[TASK on r2SCAN+rVV10 geometries] P-doped 2H-MoS2 (P63/mmc) with 1% of S sites substituted (3.7×10²⁰ cm⁻³), bulk layered material, ordered neutral dopants, lattice constants fixed at pristine r2SCAN+rVV10 values, SOC neglected (remark: not checked against measurements): zone-folding-corrected Fermi velocity ratio vF(doped)/vF(undoped band) = 0.95, spectral weight retained by the unfolded band at EF = 82 %, site-projected band weight on P (Fermi surface) = 4.4 %, pre-doping band weight on the replaced atom at EF = 0.3 %
[a mean-field microkinetic model on rev-vdW-DF2 (worse than guessing on published processes)] thermal ALD of WSi2 on Si-terminated tetragonal WSi2(112) using W(CO)6 and then SiH2I2, doses: 10 Pa for 2 s then 100 Pa for 10 s, with 5 s purges (remark: this model missed its lab check; growth from the precursor alone may be false; the model has no sink for the precursor's carbon, so any that stays limits growth; saturation is unsure, as dense layers rebuild the surface; unlimited, CVD-like growth from an endless supply of gas, off the film's composition, with solid WC favoured): net areal density of Si atoms added per cycle at 300 °C = 0.25 atoms/nm², net areal density of W atoms added per cycle at 300 °C = 3.4 atoms/nm²
[r2SCAN + T-matrix and Boltzmann transport] zincblende indium arsenide, V_As, charge state +1, free-carrier scattering neglected, defect concentration 1 × 10²⁰ cm⁻³ (remark: this method missed its lab check on dopants that give free carriers; the defect's scattering is probably a little low; the host's gap nearly or wholly closes in this functional; a lower structure may have been missed; this charge state may not be the stable one): phonon thermal conductivity degradation (T = 300 K) = 67 %, 300 K thermal resistivity rise due to defects = 83 m K/kW
[transition-state theory on r2SCAN-D4//PBE0-D3(BJ)] gas-phase reaction Mo(O)HCl2 → MoOCl + HCl (remark: not checked against measurements; the saddle lies below the separated products; the products need a change of spin): common logarithm of the unimolecular rate coefficient in the high-pressure limit (s⁻¹), 200 °C = -13.2, common logarithm of the unimolecular rate coefficient in the high-pressure limit (s⁻¹), 300 °C = -8.5, common logarithm of the unimolecular rate coefficient in the high-pressure limit (s⁻¹), 400 °C = -5.2
[r2SCAN on HSE06 geometries] monoclinic ZrO2 (P21/c), Ge on Zr's site, charge +1, spin 1/2, about C1 symmetry, nucleus: O with 1 Ge at 1.88 Å and 2 Zr at 2.15 to 2.28 Å, 2.62 Å from the atom with the most spin (remark: in a test radical the isotropic part was over 25% off the all-electron value): ¹⁷O hyperfine coupling (Axx + Ayy + Azz)/3 = -5.23 MHz, electron–nuclear dipolar coupling constant T for ¹⁷O (A∥ = A_iso + 2T) = -8.13 MHz
[ωB97M-V/SMD//B3LYP-D4 with 12 explicit outer waters] reaction [Cd(H2O)7]²⁺ + C6H5N3 ⇌ [Cd(C6H5N3)(H2O)5]²⁺ + 2 H2O in aqueous solution, ligand, in any protonation state: benzotriazole (remark: this method missed its lab check; the method's mean absolute error on like measurements is 1.8 log units): common logarithm of the equilibrium binding constant at 25 °C = 2.2, ΔG° of reaction at 25 °C = -12.3 kJ/mol
[PBE0-D3(BJ)//ωB97X-D3(BJ)] the gas-phase dissociative ionization e⁻ + AlCl2(NSi2H6) → AlCl(NSi2H6)⁺ (rearranged) + Cl + 2 e⁻ (remark: not checked against measurements): minimum energy thermochemically required for the reaction at 0 K = 11.79 eV
[PBE0-D3(BJ)//ωB97X-D3(BJ)] gas-phase dissociative ionization e⁻ + LaCp3 → LaCp2 + Cp⁺ + 2 e⁻ (remark: not checked against measurements): minimum energy thermochemically required for the reaction at 0 K = 12.33 eV